Simulation summary

1. indium monobismuthide (P4/mmm, #123): TPSS calculated band gap 0.00 eV
2. Sr2BiTaO6 (Amm2, #38): PBE calculated band gap 1.20 eV
3. tin(IV) oxide (P3121, #152), biaxially strained by +1% in the (10-10) plane, cell otherwise fixed: LDA calculated band gap 1.39 eV [observed: unstrained SnO2 (phase not stated): band gap = 3.5 eV (before swift heavy ion irradiation)]
4. Co5Cu (P-6m2, #187): PBEsol calculated band gap 0.00 eV